DFT results

| crystal | symmetry | system | method | remark | result |
|---|---|---|---|---|---|
| Li2TlGaTe4 | I-4, No. 82 | under uniaxial strain of +2% in the [001] direction | PET-OMat-S (machine-learned potential) | - | V/N 33.2 Å3/atom |
| Cs2SnCl5Br | I4mm, No. 107 | - | PET-OMat-S+D3(BJ) (machine-learned potential) | without LO-TO splitting | highest optical phonon frequency at Γ 284 cm⁻¹ |